HSE06 run on wolframite-type ScTaO4 (space group P2/c) finished: formation energy E_f of the most favorable swap defect between two different elements = 1.01 eV
r2SCAN run on half-Heusler CuCdSb finished: formation energy E_f of the most favorable swap defect between two different elements = 0.80 eV
r2SCAN run on TiCoAs (space group Pnma, no. 62) finished: formation energy E_f of the most favorable swap defect between two different elements = 2.87 eV
r2SCAN run on HgZn₃Te₄ (space group I4̄2m, no. 121), elements: metals finished: formation energy E_f of the most favorable swap defect between two different elements = 0.03 eV
r2SCAN run on TlCu₂TaS₄ (space group Ama2, no. 40) (remark: another defect is cheaper) finished: formation energy E_f of the most favorable swap defect between two different elements = 1.65 eV
r2SCAN run on CaIrSn₂ (space group Cmcm, no. 63) finished: formation energy E_f of the most favorable swap defect between two different elements = 2.18 eV
r²SCAN+rVV10 run on Zr6PtPb2 (space group P-62m) finished: formation energy E_f of the most favorable swap defect between two different elements = 1.48 eV
LDA run on ScPd6Si4 (space group P-6m2), elements: metals finished: formation energy E_f of the most favorable swap defect between two different elements = 2.38 eV
r2SCAN run on ZrAuCd (space group P63/mmc) finished: formation energy E_f of the most favorable swap defect between two different elements = 1.05 eV
r2SCAN run on CsCu₃O₂ (space group P3̄m1, no. 164) (remark: another defect is cheaper) finished: formation energy E_f of the most favorable swap defect between two different elements = 2.64 eV
r2SCAN run on BaAg₂In₂ (space group Pnma, no. 62) finished: formation energy E_f of the most favorable swap defect between two different elements = -0.01 eV
r2SCAN run on Ni2FeSe4 (space group C2/m) finished: formation energy E_f of the most favorable swap defect between two different elements = 0.50 eV
r2SCAN run on Cd₂Ga₂Se₅ (space group P2₁, no. 4) finished: formation energy E_f of the most favorable swap defect between two different elements = 0.41 eV
r²SCAN+rVV10 run on Ga4SnSb2Te (space group I-42m) finished: formation energy E_f of the most favorable swap defect between two different elements = 0.14 eV
r2SCAN run on Fe₅Pt₄ (space group I4/mmm, no. 139) finished: formation energy E_f of the most favorable swap defect between two different elements = 0.26 eV
r2SCAN run on LuNi₅ (space group P6/mmm, no. 191) (remark: another defect is cheaper) finished: formation energy E_f of the most favorable swap defect between two different elements = 4.14 eV
r2SCAN run on Cu₂ZnSiSeS₃ (space group Pc, no. 7), elements: metals finished: formation energy E_f of the most favorable swap defect between two different elements = 0.25 eV
r²SCAN+rVV10 run on CsZnInSe3 (space group Cmcm), elements: metals finished: formation energy E_f of the most favorable swap defect between two different elements = 0.67 eV
r2SCAN run on Ag₂CdGeS₄ (space group I4̄, no. 82), elements: metals finished: formation energy E_f of the most favorable swap defect between two different elements = 0.25 eV
r2SCAN run on α-ThSi2-type lanthanum disilicide finished: formation energy E_f of the most favorable swap defect between two different elements = 5.46 eV
r2SCAN run on Tb₆CoBi₂ (space group P6̄2m, no. 189) finished: formation energy E_f of the most favorable swap defect between two different elements = 1.31 eV
r2SCAN run on Ag₂BeSnSe₄ (space group I4̄, no. 82) finished: formation energy E_f of the most favorable swap defect between two different elements = 0.87 eV
r2SCAN run on Fe2Ni8Ge (space group C2/m) finished: formation energy E_f of the most favorable swap defect between two different elements = 0.04 eV
r2SCAN run on Al₃BC (space group P6₃cm, no. 185) finished: formation energy E_f of the most favorable swap defect between two different elements = 5.37 eV
r²SCAN+rVV10 run on MnNi₃Ge₂ (space group P2₁/m, no. 11), elements: metals finished: formation energy E_f of the most favorable swap defect between two different elements = 0.43 eV
r²SCAN+rVV10 run on NaInSe₂ (space group R3̄m, no. 166) finished: formation energy E_f of the most favorable swap defect between two different elements = 1.28 eV
r2SCAN run on Tl₂CdTe₂ (space group P2₁/c, no. 14) finished: formation energy E_f of the most favorable swap defect between two different elements = 0.66 eV
r2SCAN run on Y₃In (space group P6₃/mmc, no. 194) finished: formation energy E_f of the most favorable swap defect between two different elements = 1.52 eV
HSE06 run on Ag₂CdSiSe₂S₂ (space group C2, no. 5) finished: formation energy E_f of the most favorable swap defect between two different elements = 0.22 eV
r2SCAN run on Cu2TiS4 (space group Imma) finished: formation energy E_f of the most favorable swap defect between two different elements = 0.79 eV
r2SCAN run on CoIr (space group P6̄m2, no. 187) finished: formation energy E_f of the most favorable swap defect between two different elements = 0.22 eV
r²SCAN+rVV10 run on HfBeBi (space group Cmcm, no. 63) finished: formation energy E_f of the most favorable swap defect between two different elements = 3.78 eV